DFT results

SbNS2F6 in #12
functional: the Bethe-Salpeter equation for an X-ray absorption spectrum (on r2SCAN's bands)
remark: at one of F's 2 sites
X-ray absorption cross section at the first maximum of the fluorine K edge from the Bethe–Salpeter equation: 1.72 Mb

AsTeSe2 in #1
functional: an optimally tuned hybrid (PBE-based, with a spin-orbit correction)
offset of the lowest direct gap above the band gap, calculated with the optimally tuned hybrid: 0.17 eV

ordered TbTe0.25S0.75 in #194, (10-11) facet
functional: r2SCAN+rVV10
surface formation energy: 1.2 J/m^2

Mn2CaO4 in #60
functional: r2SCAN+U
maximum on-site magnetic moment: 3.26 Bohr magnetons
saturation magnetic polarisation Js: 0.00 T
magnetic energy difference ΔE = E_other − EFM (lowest-energy other order): -67 meV per magnetic atom
expt.: Mn2CaO4 (orthorhombic, Pbcm): ordered moment 3.6 μB (for Mn, 4.2 K)